[DFT (PBEsol)] CuZnAs (F-43m): density of states within about 0.2 eV of the Fermi level = 0.247 states/eV per atom, mean Fermi velocity = 8.369 10⁵ m/s
[DFT (PBEsol)] W₂B (tungsten hemiboride) (I4/mcm), (101) surface, film thickness 7.2 Å: density of states within about 0.2 eV of the Fermi level = 0.573 states/eV per atom
[DFT-LDA] InPt₃ (I4/mmm): density of states within about 0.2 eV of the Fermi level = 0.852 states/eV per atom, mean Fermi velocity = 3.433 10⁵ m/s
[HSEsol] (100) GaPdRuHf surface (I-4m2), film thickness 8.4 Å: density of states within about 0.2 eV of the Fermi level = 0.390 states/eV per atom
[DFT (PBEsol)] (10-10) Ga₄CuNi₂Y surface (R-3m), film thickness 5.8 Å: density of states within about 0.2 eV of the Fermi level = 0.460 states/eV per atom
[r2SCAN+SOC] BaSr2Cu (R-3m), (11-20) surface, 8.7 Å film: density of states within about 0.2 eV of the Fermi level = 1.342 states/eV per atom
[r2SCAN meta-GGA] Pt2Pd5 (C2/m), (001) surface, 12.2 Å film: density of states within about 0.2 eV of the Fermi level = 1.810 states/eV per atom
[r2SCAN meta-GGA] Sc₆Si₂C (Fm-3m): density of states within about 0.2 eV of the Fermi level = 0.962 states/eV per atom